Computed values

With r2SCAN meta-GGA, we obtain for NiAlP (space group F-43m, No. 216) a free-carrier plasma frequency of 2.71 eV, an rms electron group velocity at E$_F$ of 4.81 ×10⁵ m/s and a ρ$_{0λ}$ product of 37.0 ×10⁻¹⁶ Ω m².
With r2SCAN meta-GGA, we obtain for LiAg3Cl6 (space group Cmmm) a free-carrier plasma frequency of 0.77 eV, an rms electron group velocity at E$_F$ of 1.53 ×10⁵ m/s, a ρ$_{0λ}$ product of 142 ×10⁻¹⁶ Ω m², a minimum plasma frequency of 0.63 eV, an ω$_p$,max of 0.97 eV and a ρ$_{0λ}$ along the best axis of 87.7 ×10⁻¹⁶ Ω m².
With r2SCAN+rVV10, we obtain for Rb$_2$AgPbCl$_6$ (space group P2$_1$/c, No. 14) a free-carrier plasma frequency of 2.11 eV, an rms electron group velocity at E$_F$ of 5.67 ×10⁵ m/s, a ρ$_{0λ}$ product of 64.1 ×10⁻¹⁶ Ω m², a minimum plasma frequency of 1.91 eV, an ω$_p$,max of 2.32 eV and a ρ$_{0λ}$ along the best axis of 57.1 ×10⁻¹⁶ Ω m².
With r2SCAN meta-GGA, we obtain for Sr$_3$RhAu$_2$ (space group Pnma, No. 62) a free-carrier plasma frequency of 1.92 eV, an rms electron group velocity at E$_F$ of 2.47 ×10⁵ m/s, a ρ$_{0λ}$ product of 37.0 ×10⁻¹⁶ Ω m², a minimum plasma frequency of 1.73 eV, an ω$_p$,max of 2.17 eV and a ρ$_{0λ}$ along the best axis of 29.6 ×10⁻¹⁶ Ω m².
Calculations on La2Ru3Ge5 (space group Ibam) with r2SCAN meta-GGA yield a free-carrier plasma frequency of 1.49 eV, an rms electron group velocity at E$_F$ of 3.19 ×10⁵ m/s, a ρ$_{0λ}$ product of 77.8 ×10⁻¹⁶ Ω m², a minimum plasma frequency of 1.01 eV, an ω$_p$,max of 1.89 eV and a ρ$_{0λ}$ along the best axis of 54.4 ×10⁻¹⁶ Ω m².
Calculations on Ba2AgSn6 (space group P-3m1) with r2SCAN meta-GGA yield a free-carrier plasma frequency of 4.25 eV, an rms electron group velocity at E$_F$ of 7.13 ×10⁵ m/s, a ρ$_{0λ}$ product of 21.3 ×10⁻¹⁶ Ω m², a minimum plasma frequency of 2.80 eV, an ω$_p$,max of 4.81 eV and a ρ$_{0λ}$ along the best axis of 16.7 ×10⁻¹⁶ Ω m².
Calculations on Sn$_6$As$_2$TeSe$_3$ (space group C2/m, No. 12) with r2SCAN+rVV10 yield a free-carrier plasma frequency of 4.24 eV, an rms electron group velocity at E$_F$ of 6.73 ×10⁵ m/s, a ρ$_{0λ}$ product of 19.8 ×10⁻¹⁶ Ω m², a minimum plasma frequency of 3.77 eV, an ω$_p$,max of 4.51 eV and a ρ$_{0λ}$ along the best axis of 17.9 ×10⁻¹⁶ Ω m².
Calculations on NiFe$_2$Te$_2$ (space group Ibam, No. 72) with r2SCAN+rVV10 yield a free-carrier plasma frequency of 0.28 eV, an rms electron group velocity at E$_F$ of 1.11 ×10⁵ m/s, a ρ$_{0λ}$ product of 794 ×10⁻¹⁶ Ω m², a minimum plasma frequency of 0.13 eV, an ω$_p$,max of 0.35 eV and a ρ$_{0λ}$ along the best axis of 520 ×10⁻¹⁶ Ω m².
With r2SCAN meta-GGA, we obtain for B2 Ir5 Mg2 Zn1 (space group P4/mbm) a free-carrier plasma frequency of 5.34 eV, an rms electron group velocity at E$_F$ of 7.01 ×10⁵ m/s, a ρ$_{0λ}$ product of 12.7 ×10⁻¹⁶ Ω m², a minimum plasma frequency of 4.02 eV, an ω$_p$,max of 7.28 eV and a ρ$_{0λ}$ along the best axis of 7.15 ×10⁻¹⁶ Ω m².
With r2SCAN meta-GGA, we obtain for Sc$_2$Pd (space group Fd-3m, No. 227) a free-carrier plasma frequency of 0.91 eV, an rms electron group velocity at E$_F$ of 0.95 ×10⁵ m/s and a ρ$_{0λ}$ product of 61.9 ×10⁻¹⁶ Ω m².
With r2SCAN meta-GGA, we obtain for Sc$_2$Ir$_5$Ge (space group Pbam, No. 55) a free-carrier plasma frequency of 2.83 eV, an rms electron group velocity at E$_F$ of 4.41 ×10⁵ m/s, a ρ$_{0λ}$ product of 28.1 ×10⁻¹⁶ Ω m², a minimum plasma frequency of 2.18 eV, an ω$_p$,max of 3.57 eV and a ρ$_{0λ}$ along the best axis of 17.7 ×10⁻¹⁶ Ω m².
With r2SCAN meta-GGA, we obtain for Ba$_2$Au$_4$Ge$_3$Si (space group P-4m2, No. 115) a free-carrier plasma frequency of 4.45 eV, an rms electron group velocity at E$_F$ of 6.36 ×10⁵ m/s, a ρ$_{0λ}$ product of 16.6 ×10⁻¹⁶ Ω m², a minimum plasma frequency of 3.20 eV, an ω$_p$,max of 4.96 eV and a ρ$_{0λ}$ along the best axis of 13.3 ×10⁻¹⁶ Ω m².
With r2SCAN meta-GGA, we obtain for MnRhZn (space group Cm) a free-carrier plasma frequency of 4.15 eV, an rms electron group velocity at E$_F$ of 5.13 ×10⁵ m/s, a ρ$_{0λ}$ product of 15.2 ×10⁻¹⁶ Ω m², a minimum plasma frequency of 2.53 eV, an ω$_p$,max of 4.81 eV and a ρ$_{0λ}$ along the best axis of 11.1 ×10⁻¹⁶ Ω m².
Calculations on ordered Zr$_{1.5}$Ti$_{0.5}$Rh (space group P4/mmm, No. 123) with r2SCAN meta-GGA yield a free-carrier plasma frequency of 3.34 eV, an rms electron group velocity at E$_F$ of 3.27 ×10⁵ m/s, a ρ$_{0λ}$ product of 16.1 ×10⁻¹⁶ Ω m², a minimum plasma frequency of 2.37 eV, an ω$_p$,max of 3.73 eV and a ρ$_{0λ}$ along the best axis of 13.0 ×10⁻¹⁶ Ω m².
With r2SCAN meta-GGA, we obtain for TaCr$_3$Al$_2$C$_2$ (space group P3m1, No. 156) a free-carrier plasma frequency of 2.26 eV, an rms electron group velocity at E$_F$ of 2.14 ×10⁵ m/s, a ρ$_{0λ}$ product of 23.3 ×10⁻¹⁶ Ω m², a minimum plasma frequency of 0.74 eV, an ω$_p$,max of 2.72 eV and a ρ$_{0λ}$ along the best axis of 16.5 ×10⁻¹⁶ Ω m².
With r2SCAN meta-GGA, we obtain for Zr$_6$FeGe$_2$ (space group P-62m, No. 189) a free-carrier plasma frequency of 2.68 eV, an rms electron group velocity at E$_F$ of 2.59 ×10⁵ m/s, a ρ$_{0λ}$ product of 20.0 ×10⁻¹⁶ Ω m², a minimum plasma frequency of 2.12 eV, an ω$_p$,max of 3.53 eV and a ρ$_{0λ}$ along the best axis of 12.0 ×10⁻¹⁶ Ω m².